First-principles data

PBE+D3(BJ) run on VSe2 (P-3m1), sheet, 2 layers finished: density of states within about 0.2 eV of the Fermi level = 0.603 states/eV per atom, spin polarisation near the Fermi level = -7.62 %, largest spin moment on one atom = 0.511 μB
PBE run on VTaO4(100) (Cmmm), 13.1 Å film finished: density of states within about 0.2 eV of the Fermi level = 0.406 states/eV per atom, spin polarisation near the Fermi level = 70.60 %, largest spin moment on one atom = 1.861 μB
PBEsol run on Hf2NbN3(001) (Immm), 19.0 Å film finished: density of states within about 0.2 eV of the Fermi level = 0.406 states/eV per atom
PBE run on Ba4BiSb(100) (I4mm), 10.7 Å film finished: density of states within about 0.2 eV of the Fermi level = 0.657 states/eV per atom
PBEsol run on Nb (Im-3m), (110) surface, 11.7 Å film finished: density of states within about 0.2 eV of the Fermi level = 1.416 states/eV per atom
PBE run on InBi (P4/nmm) (remark: doubtful) finished: density of states within about 0.2 eV of the Fermi level = 0.267 states/eV per atom
PBE run on TiRuO4(010) (Cmmm), 10.0 Å film finished: density of states within about 0.2 eV of the Fermi level = 0.479 states/eV per atom, spin polarisation near the Fermi level = -21.12 %, largest spin moment on one atom = 0.846 μB
PBEsol run on NiCuAl (P3m1) finished: density of states within about 0.2 eV of the Fermi level = 0.557 states/eV per atom, mean Fermi velocity = 4.757 10⁵ m/s
r2SCAN run on Ti2CoCu(010) (P2_1/m), 9.0 Å film finished: density of states within about 0.2 eV of the Fermi level = 0.898 states/eV per atom
PBEsol run on Zr2TiN3 (P-3m1) finished: density of states within about 0.2 eV of the Fermi level = 0.339 states/eV per atom
PBE run on AgCuAl3(11-20) (P3m1), 6.4 Å film (remark: doubtful) finished: density of states within about 0.2 eV of the Fermi level = 0.293 states/eV per atom
PBE run on Na2SeO (P4/mmm) finished: density of states within about 0.2 eV of the Fermi level = 0.703 states/eV per atom, mean Fermi velocity = 4.129 10⁵ m/s
r2SCAN run on VW3(010) (Cmmm), 11.1 Å film finished: density of states within about 0.2 eV of the Fermi level = 0.705 states/eV per atom
r2SCAN run on HfTiSi2 (P2_1/m) finished: density of states within about 0.2 eV of the Fermi level = 0.253 states/eV per atom
PBE run on Tc, (0001) film, about 9 Å thick, with Re for the outermost Tc finished: density of states within about 0.2 eV of the Fermi level = 0.762 states/eV per atom
PBE run on delta-AuSn(10-10), 7.5 Å film finished: density of states within about 0.2 eV of the Fermi level = 0.572 states/eV per atom